Computed values

- Ag1 F6 Ir1 (space group C2/m), 193Ir Mössbauer spectrum: DFT-r2SCAN quadrupole splitting (Ir) 5.61 mm/s, field gradient Vzz (Ir) 35.6 ×10²¹ V/m², field gradient's asymmetry (Ir) 0.35
- Ba2 Ir1 Pt3 Sb4 (space group P-4m2), 193Ir Mössbauer spectrum: DFT-r2SCAN quadrupole splitting (Ir) 0.47 mm/s, field gradient Vzz (Ir) 3.04 ×10²¹ V/m², field gradient's asymmetry (Ir) 0.00
- Au1 Sc1 Te2 (space group P21/c), 197Au Mössbauer spectrum: r²SCAN+rVV10 quadrupole splitting (Au) 2.34 mm/s, field gradient Vzz (Au) 20.9 ×10²¹ V/m², field gradient's asymmetry (Au) 0.57
- Ir1 Rh2 Sn3 Y3 (space group P-62m), 193Ir Mössbauer spectrum: DFT-r2SCAN quadrupole splitting (Ir) 1.07 mm/s, field gradient Vzz (Ir) 6.91 ×10²¹ V/m², field gradient's asymmetry (Ir) 0.00
- Ir2 Mg2 Zr1 (space group Cmmm), 193Ir Mössbauer spectrum: DFT-r2SCAN quadrupole splitting (Ir) 0.51 mm/s, field gradient Vzz (Ir) 3.17 ×10²¹ V/m², field gradient's asymmetry (Ir) 0.47
- Au2 Ca6 S1 (space group P21/c), 197Au Mössbauer spectrum: DFT-r2SCAN quadrupole splitting (Au) 1.34 mm/s, field gradient Vzz (Au) 11.2 ×10²¹ V/m², field gradient's asymmetry (Au) 0.91
- Au2 La6 N1 Pd1 (space group P21/c), 197Au Mössbauer spectrum: DFT-r2SCAN quadrupole splitting (Au) 1.93 mm/s, field gradient Vzz (Au) 16.4 ×10²¹ V/m², field gradient's asymmetry (Au) 0.84
- Au1 Pd1 Si2 Yb1 (space group I-4m2), 197Au Mössbauer spectrum: DFT-r2SCAN quadrupole splitting (Au) -0.08 mm/s, field gradient Vzz (Au) -0.74 ×10²¹ V/m², field gradient's asymmetry (Au) 0.00
- Ir1 K4 O8 Rh3 (space group R-3m), 193Ir Mössbauer spectrum: DFT-r2SCAN quadrupole splitting (Ir) 0.25 mm/s, field gradient Vzz (Ir) 1.60 ×10²¹ V/m², field gradient's asymmetry (Ir) 0.00
- Co5 Fe2 Ir1 (space group I4/mmm), 193Ir Mössbauer spectrum: DFT-r2SCAN quadrupole splitting (Ir) 0.00 mm/s, field gradient Vzz (Ir) -0.025 ×10²¹ V/m², field gradient's asymmetry (Ir) 0.00
- Ir1 Nb12 Sn3 (space group Pmmm), 193Ir Mössbauer spectrum: DFT-r2SCAN quadrupole splitting (Ir) -0.29 mm/s, field gradient Vzz (Ir) -1.70 ×10²¹ V/m², field gradient's asymmetry (Ir) 0.89
- Ir1 Rh1 Sr6 (space group Amm2), 193Ir Mössbauer spectrum: r²SCAN+rVV10 quadrupole splitting (Ir) -0.82 mm/s, field gradient Vzz (Ir) -5.11 ×10²¹ V/m², field gradient's asymmetry (Ir) 0.48
- Ir1 Mg5 Y1 (space group Cmcm), 193Ir Mössbauer spectrum: DFT-r2SCAN quadrupole splitting (Ir) 1.88 mm/s, field gradient Vzz (Ir) 10.6 ×10²¹ V/m², field gradient's asymmetry (Ir) 0.99
- Zr2Au2Zn15 (space group R-3m), 197Au Mössbauer spectrum: DFT-r2SCAN quadrupole splitting (Au) -0.41 mm/s, field gradient Vzz (Au) -3.91 ×10²¹ V/m², field gradient's asymmetry (Au) 0.00
- Au1 Ba2 Cu1 P2 (space group P-6m2), 197Au Mössbauer spectrum: r²SCAN+rVV10 quadrupole splitting (Au) 6.34 mm/s, field gradient Vzz (Au) 59.8 ×10²¹ V/m², field gradient's asymmetry (Au) 0.00
- Ca2GaIrO6 (space group P21/c), 193Ir Mössbauer spectrum: DFT-r2SCAN quadrupole splitting (Ir) 3.41 mm/s, field gradient Vzz (Ir) 22.0 ×10²¹ V/m², field gradient's asymmetry (Ir) 0.19
- LaCoIrP2 (space group I-4m2), 193Ir Mössbauer spectrum: DFT-r2SCAN quadrupole splitting (Ir) 0.47 mm/s, field gradient Vzz (Ir) 3.00 ×10²¹ V/m², field gradient's asymmetry (Ir) 0.15
- Ir6 P1 Sc2 (space group Fm-3m), 193Ir Mössbauer spectrum: DFT-r2SCAN quadrupole splitting (Ir) -0.60 mm/s, field gradient Vzz (Ir) -3.89 ×10²¹ V/m², field gradient's asymmetry (Ir) 0.00
- Au1 Ba2 Ga3 In4 (space group P-4m2), 197Au Mössbauer spectrum: DFT-r2SCAN quadrupole splitting (Au) -1.15 mm/s, field gradient Vzz (Au) -10.8 ×10²¹ V/m², field gradient's asymmetry (Au) 0.00
- Ir2 La6 Ni1 (space group P21/c), 193Ir Mössbauer spectrum: DFT-r2SCAN quadrupole splitting (Ir) -3.93 mm/s, field gradient Vzz (Ir) -25.5 ×10²¹ V/m², field gradient's asymmetry (Ir) 0.12
- Ir2 Nb1 Rh6 (space group C2/m), 193Ir Mössbauer spectrum: DFT-r2SCAN quadrupole splitting (Ir) -0.39 mm/s, field gradient Vzz (Ir) -2.49 ×10²¹ V/m², field gradient's asymmetry (Ir) 0.28
- Au1 H3 Rb4 (space group Pmmm), 197Au Mössbauer spectrum: r²SCAN+rVV10 quadrupole splitting (Au) -0.34 mm/s, field gradient Vzz (Au) -3.07 ×10²¹ V/m², field gradient's asymmetry (Au) 0.50
- Ca1 In4 Ir1 (space group Pmma), 193Ir Mössbauer spectrum: DFT-r2SCAN quadrupole splitting (Ir) -0.19 mm/s, field gradient Vzz (Ir) -1.21 ×10²¹ V/m², field gradient's asymmetry (Ir) 0.43
- As4 Au1 La2 Rh3 (space group P-4m2), 197Au Mössbauer spectrum: DFT-r2SCAN quadrupole splitting (Au) -0.31 mm/s, field gradient Vzz (Au) -2.91 ×10²¹ V/m², field gradient's asymmetry (Au) 0.00
- Ag7 Au3 Zn1 (space group P3m1), 197Au Mössbauer spectrum: DFT-r2SCAN quadrupole splitting (Au) -1.45 mm/s, field gradient Vzz (Au) -12.3 ×10²¹ V/m², field gradient's asymmetry (Au) 0.83
- Ga4 Ir1 Zn1 (space group I4/mcm), 193Ir Mössbauer spectrum: DFT-r2SCAN quadrupole splitting (Ir) 0.15 mm/s
- Au2 Ba6 Pd1 (space group Pnnm), 197Au Mössbauer spectrum: DFT-r2SCAN quadrupole splitting (Au) 0.55 mm/s, field gradient Vzz (Au) 4.78 ×10²¹ V/m², field gradient's asymmetry (Au) 0.70
- Au2 Ga3 La2 (space group C2/m), 197Au Mössbauer spectrum: DFT-r2SCAN quadrupole splitting (Au) 1.11 mm/s, field gradient Vzz (Au) 9.93 ×10²¹ V/m², field gradient's asymmetry (Au) 0.60
- La2GdMg3Pt2Au (space group Amm2), 197Au Mössbauer spectrum: DFT-r2SCAN quadrupole splitting (Au) 0.75 mm/s, field gradient Vzz (Au) 7.03 ×10²¹ V/m², field gradient's asymmetry (Au) 0.22
- Au1 Ba2 Ge4 Pd3 (space group P-4m2), 197Au Mössbauer spectrum: DFT-r2SCAN quadrupole splitting (Au) 1.09 mm/s, field gradient Vzz (Au) 10.2 ×10²¹ V/m², field gradient's asymmetry (Au) 0.00
- La3Au (space group Pnma), 197Au Mössbauer spectrum: DFT-r2SCAN quadrupole splitting (Au) 3.16 mm/s, field gradient Vzz (Au) 29.8 ×10²¹ V/m², field gradient's asymmetry (Au) 0.06
- Sc4IrAu2Zn (space group R-3m), 197Au Mössbauer spectrum: DFT-r2SCAN quadrupole splitting (Au) 0.19 mm/s, field gradient Vzz (Au) 1.78 ×10²¹ V/m², field gradient's asymmetry (Au) 0.00